First-principles data

| crystal | space group | system | method | remark | result |
|---|---|---|---|---|---|
| BaMgF<sub>2</sub>Cl<sub>2</sub> | Cm | selenium incorporated on the chlorine sublattice (Se<sub>Cl</sub>) (site 2 of 4), on 1 of 8 sublattice sites | WC | - | total spin moment per cell 1 μB; largest on-site spin moment 0.435 μB |
| In<sub>4</sub>Te<sub>2</sub>SeS | P3m1 | arsenic incorporated on the selenium sublattice (As<sub>Se</sub>), on 1 of 4 sublattice sites | PBE+D3(BJ) | doubtful: the moment doesn't fit the electron count, so bands are partly filled on this k-mesh | total spin moment per cell 0.553 μB; largest on-site spin moment 0.038 μB |
| ordered K<sub>0.25</sub>Na<sub>0.75</sub>I | Pm-3m | selenium incorporated on the iodine sublattice (Se<sub>I</sub>) (next to 6 Na), on 1 of 16 sublattice sites | HSE06+D3(BJ) | - | total spin moment per cell 1 μB; largest on-site spin moment 0.498 μB |
| β-Y<sub>2</sub>Si<sub>2</sub>O<sub>7</sub> | C2/m | neutral silicon vacancy (V<sub>Si</sub>), supercell size: 33 atoms | revPBE | - | total spin moment per cell 4 μB; largest on-site spin moment 0.997 μB |
| delafossite CuYO<sub>2</sub> | R-3m | cadmium incorporated on the copper sublattice (Cd<sub>Cu</sub>), doped with 25% cadmium | r2SCAN meta-GGA | - | total spin moment per cell 1 μB; largest on-site spin moment 0.161 μB |
| SbVS<sub>4</sub> | P-6m2 | lead incorporated on the antimony sublattice (Pb<sub>Sb</sub>), on 1 of 4 sublattice sites | PBE+D3(BJ) | doubtful | total spin moment per cell 1.923 μB |
| InGa<sub>5</sub>N<sub>6</sub> | P3m1 | neutral nitrogen vacancy (V<sub>N</sub>) (site 5 of 6), supercell size: 36 atoms | DFT (PBE) | doubtful: the moment doesn't fit the electron count, so bands are partly filled on this k-mesh | total spin moment per cell 0.876 μB; largest on-site spin moment 0.067 μB |
| MgCrO4 | Cmcm | Nb substituting for Cr, 16.7% Nb | DFT (PBEsol) | - | total spin moment per cell 0.992 μB; largest on-site spin moment 0.202 μB |
| tetragonal PbTiO<sub>3</sub> | P4mm | antimony incorporated on the lead sublattice (Sb<sub>Pb</sub>), doped with 25% antimony | PBE+U | - | total spin moment per cell 1 μB; largest on-site spin moment 0.273 μB |
| GaAl7N8 | Pm | neutral N vacancy (site 3 of 8), 32-atom cell | HSE06 hybrid DFT | doubtful | total spin moment per cell 0.500 μB; largest on-site spin moment 0.045 μB |
| InS | - | phosphorus incorporated on the sulfur sublattice (P<sub>S</sub>) in a sheet, doped with 12.5% phosphorus | DFT (PBEsol) | - | total spin moment per cell 0.994 μB; largest on-site spin moment 0.173 μB |
| MgSeO4 | Cmcm | Nb substituting for Se, 1 in 6 | DFT (PBE) | - | total spin moment per cell 1 μB; largest on-site spin moment 0.248 μB |